As measured, MoS2 (P63/mmc) has a thermal conductivity of 52 W/(m K) (in the basal plane, 298 K, few-layer, laser-power-dependent Raman).
Task: estimate the HSE06+D3 result for 2H-moly disulfide in P6$_{3}$/mmc (temperature: 300).
Answer: lattice thermal conductivity in its best direction at 300 K by the Boltzmann equation in HSE06 113.82 W/(m K), mean lattice thermal conductivity with one isotope of each element at 300 K by the Boltzmann equation in HSE06 96.17 W/(m K), share of the heat-carrying phonons' scattering that is by four-phonon collisions at 300 K by the Boltzmann equation in HSE06 1.5 %, free path beyond which half of the heat is carried at 300 K by the Boltzmann equation in HSE06 163.7 nm, lattice thermal conductivity along a at 300 K by the Boltzmann equation in HSE06 113.82 W/(m K) and lattice thermal conductivity along b at 300 K by the Boltzmann equation in HSE06 113.82 W/(m K)

Q: What does DFT (r2SCAN) give for TiGeO4 in Cmmm (temperature: 300, grain: 20)?
A: The lattice thermal conductivity in its best direction at 300 K by the Boltzmann equation in r2SCAN is 28.75 W/(m K), the mean lattice thermal conductivity with one isotope of each element at 300 K by the Boltzmann equation in r2SCAN is 20.03 W/(m K), the share of the heat-carrying phonons' scattering that is by four-phonon collisions at 300 K by the Boltzmann equation in r2SCAN is 6.6 %, the free path beyond which half of the heat is carried at 300 K by the Boltzmann equation in r2SCAN is 26.8 nm, the lattice thermal conductivity along a at 300 K by the Boltzmann equation in r2SCAN is 13.84 W/(m K) and the lattice thermal conductivity along b at 300 K by the Boltzmann equation in r2SCAN is 16.58 W/(m K).

Q: What does perturbation theory (r2SCAN) give for iron diarsenide in Pnnm?
A: The electronic permittivity, as AMSET was given it is 21.8.

Task: estimate the hybrid DFT (HSE06) result for pyrochlore yttrium hafnate in Fd-3m.
Answer: computed least direct gap 4.80 eV

Q: What does DFT (r2SCAN) give for LaBi3Ge3Se3S9 in R3c?
A: The bulk modulus is 37 GPa.

Task: estimate the DFT (r2SCAN) result for Cu5AlSi in Cm.
Answer: shear modulus 63 GPa and Young's modulus 166 GPa

Task: estimate the DFT-PBEsol result for Sc$_{3}$Zr$_{3}$FeInBi in P-6.
Answer: volume 21 Å³ per atom

Task: estimate the DFT (r2SCAN) result for Ta$_{6}$MnFe$_{17}$Ga$_{8}$ in I4mm.
Answer: computed band gap 0.0 eV